Calculations on Ca₂Mg₂Zn [#36] with r2SCAN meta-GGA yield an average QTAIM charge of Ca of 1.22 e, an average QTAIM charge of Mg of 0.17 e and an average QTAIM charge of Zn of -2.77 e.

With r²SCAN with spin–orbit coupling, we obtain for C₁₃H₁₂AgN₃O₃ [#2] a spin splitting ΔEVB of 0.00 meV, a spin-splitting coefficient αVB of 0.00 eV Å, an energy separation of the spin-split conduction bands of 0.00 meV and a SOC-induced spin-splitting parameter α (conduction band) of 0.00 eV Å.